corundum (Al2O3), Ge replacing Al next to N replacing O (Ge_Al–N_O), charge -1, spin 1/2, about C1 symmetry, nucleus: Al with 6 O at 1.84 to 2.00 Å, 3.42 Å from the atom with the most spin / HSE06 (remark: this charge is never the stable one; the isotropic part lacks core polarization) / smallest-magnitude principal component of A(²⁷Al): 11.9 MHz / aluminum-27 A-tensor principal value ranked second by magnitude: 12.2 MHz / principal ²⁷Al hyperfine coupling of largest magnitude: 15.7 MHz